{"compound": "Ag3Cu2", "space_group": "I4/mmm", "system": "(110) surface, 5.9 Å film", "method": "r²SCAN+D4", "remark": "doubtful", "density of states within about 0.2 eV of the Fermi level [states/eV per atom]": 0.325}
{"compound": "ordered W₀.₆₂₅Mo₀.₃₇₅", "space_group": "P4/mmm", "system": "(110) facet, 6.7 Å thick film", "method": "WC", "work function [eV]": 4.5}
{"compound": "Fe₂Te", "space_group": "P-3m1", "system": "atomically thin sheet, 1-layer", "method": "DFT (LDA)", "remark": "doubtful", "cleavage energy [J/m2]": 0.3}
{"compound": "GdCuO2", "space_group": "P63/mmc", "system": "Zr substituting for Gd, 1 in 8", "method": "DFT (PBEsol)", "remark": "doubtful", "net spin moment of the cell [μB]": 48.11, "largest spin moment on one atom [μB]": 6.821}
{"compound": "Nb₁₅Rh", "space_group": "Pm-3m", "system": "tantalum atom occupying a niobium lattice site (site 4 of 4), site fraction 1/30", "method": "DFT (PBEsol)", "substitution energy [eV]": 0.0}
{"compound": "Ca2Ge3O8", "space_group": "C2/m", "system": "(110) surface, 15.4 Å film", "method": "HISS", "ionization potential [eV]": 8.6}
{"compound": "Sc₂NbZn", "space_group": "P4/mmm", "system": "(110) facet, 8.7 Å thick film", "method": "BLYP", "density of states within about 0.2 eV of the Fermi level [states/eV per atom]": 1.232}
{"compound": "Pt3Te8", "space_group": "R-3", "system": "(0001) surface, 10.8 Å film", "method": "rVV10", "density of states within about 0.2 eV of the Fermi level [states/eV per atom]": 0.439}
{"compound": "PdNiGe₂", "space_group": "P2₁/m", "system": "(010) facet, 3.5 Å thick film", "method": "DFT (r2SCAN)", "work function [eV]": 5.0}
{"compound": "SrPtCuZn", "space_group": "R3m", "system": "neutral Zn-on-Pt antisite, 32-atom cell", "method": "HISS", "density of states within about 0.4 eV of the Fermi level [states/eV per atom]": 0.320}
{"compound": "BaIrAl₂In₂", "space_group": "Pmc2₁", "method": "PET-OMat-S (machine-learned potential)", "volume [Å³/atom]": 24}
{"compound": "HgP₂", "space_group": "Pna2₁", "system": "(100) facet, 4.9 Å thick film", "method": "DFT (PBEsol)", "ionization potential [eV]": 4.9}
{"compound": "MnCu₃Al₆", "space_group": "P3m1", "system": "(11-20) facet, 4.1 Å thick film", "method": "DFT (r2SCAN)", "mean distance to the nearest neighbour [Å]": 2.474, "distance between the film's outermost nuclei [Å]": 2.497, "shortest distance between two atoms [Å]": 2.436}
{"compound": "Ti2InN", "system": "(11-20) film, about 9 Å thick (on the ordered crystal's own axes)", "method": "hybrid DFT (HSE06)", "work function [eV]": 3.6}
{"compound": "HfNiGe", "space_group": "F-43m", "system": "(110) facet, 12.3 Å thick film", "method": "DFT (LDA)", "remark": "doubtful: the gap is so narrow that the bands may be crossed or inverted", "theoretical band gap [eV]": 0.0}
{"compound": "Bi₃InSe₆", "space_group": "P2₁/m", "system": "sulfur atom occupying a selenium lattice site (site 2 of 6), site fraction 1/24", "method": "hybrid DFT (HSE06)", "substitution energy [eV]": 0.1}
{"compound": "Tl2SeBr6", "space_group": "I4/m", "method": "GAM", "remark": "doubtful: it includes the strain energy of another functional's geometry", "formation energy [eV/atom]": -0.6}
{"compound": "Zr₂Nb₂WC₅", "space_group": "Cm", "system": "neutral zirconium vacancy (site 1 of 2), vs. pure elements, 30 atoms/cell", "method": "DFT (LDA)", "remark": "doubtful: it includes the strain energy of another functional's geometry", "formation energy [eV]": 7.3}
{"compound": "Ca₅SbP₂", "space_group": "I4/mcm", "system": "neutral interstitial calcium, calculated in a cell of 32 atoms", "method": "vdW-DF3-opt2", "density of states within about 0.4 eV of the Fermi level [states/eV per atom]": 0.265}
{"compound": "Sr₃Al₂O₆", "space_group": "I4/mmm", "system": "(101) facet, 11.0 Å thick film", "method": "DFT (PBEsol)", "ionization potential [eV]": 4.5}
{"compound": "CrCo₅", "space_group": "Amm2", "system": "(010) facet, 4.9 Å thick film", "method": "DFT (PBEsol)", "magnetic moment [μB/atom]": 1.2}
{"compound": "TaCu₂Al", "space_group": "P4mm", "system": "(110) facet, 4.0 Å thick film", "method": "hybrid DFT (HSE06)", "remark": "doubtful: it includes the strain energy of another functional's geometry", "surface energy [J/m2]": 1.8}
{"compound": "MgZn7O8", "space_group": "I-4m2", "system": "Ga substituting for Zn (site 2 of 2), 1 in 14", "method": "GAM", "reflectance at 589 nm [%]": 5.582, "refractive index at 589 nm": 1.618, "extinction coefficient at 589 nm": 0.029, "refractive index at 193 nm": 1.982, "extinction coefficient at 193 nm": 0.627}
{"compound": "ordered Ge₀.₇₅Si₀.₂₅", "space_group": "I-42d", "system": "(110) facet, slab thickness 7.9 Å, H-passivated", "method": "hybrid DFT (HSE06)", "theoretical smallest direct gap [eV]": 1.804, "surface energy relative to the bulk and H2 molecules [J/m²]": 0.252}
{"compound": "Ca₃Mg₆Sb₂PAs₃", "space_group": "P31m", "method": "hybrid DFT (HSE06)", "theoretical band gap [eV]": 1.7}
{"compound": "ordered NiGe₀.₂₅Si₀.₇₅", "space_group": "Cmc2₁", "system": "aluminum atom occupying a silicon lattice site (next to 6 Ni and 2 Si), 8.33% Al doping", "method": "r²SCAN+rVV10", "density of states within about 0.4 eV of the Fermi level [states/eV per atom]": 0.260}
{"compound": "Ti₂WNi", "space_group": "P4/mmm", "system": "(110) facet, 8.8 Å thick film", "method": "TM", "theoretical band gap [eV]": 0.0}
{"compound": "Ga₆AlAs₄Sb₃", "space_group": "P1", "system": "neutral antisite gallium on the arsenic sublattice (site 3 of 4), vs. pure elements, 28 atoms/cell", "method": "DFT (r2SCAN)", "remark": "doubtful", "formation energy [eV]": 1.9}
{"compound": "ordered NaCl₀.₈Br₀.₂", "space_group": "C2/m", "system": "(010) facet, 8.0 Å thick film", "method": "r²SCAN+D3(BJ)", "remark": "doubtful: it includes the strain energy of another functional's geometry", "surface energy [J/m2]": 0.5}
{"compound": "LaV6Sn6", "space_group": "P6/mmm", "system": "(10-11) surface, 4.2 Å film", "method": "DFT (PBEsol)", "magnetic moment [μB/atom]": 0.2}
{"compound": "Sc₃PdAl₃Si₂", "space_group": "P31m", "system": "arsenic atom occupying a silicon lattice site, site fraction 1/6", "method": "PET-OMat-S (machine-learned potential)", "substitution energy [eV]": -0.2}
{"compound": "Ba₂Au₆Ge₃", "space_group": "P-62m", "system": "(10-10) facet, 6.8 Å thick film", "method": "hybrid DFT (HSE06)", "work function [eV]": 3.0}